Calculated properties

wurtzite GaN in P63mc, Mn on Ga's site next to Sc on Ga's site, charge 0, spin 2, about Cs symmetry, nucleus: Ga with 4 N at 1.94 to 1.95 Å, 3.28 Å from the atom with the most spin, mean of 2 alike
functional: r²SCAN on HSE06 geometries
⁶⁹Ga quadrupolar coupling constant C_Q: 5.07 MHz
Voronoi spin population of the atom: 0.008 electrons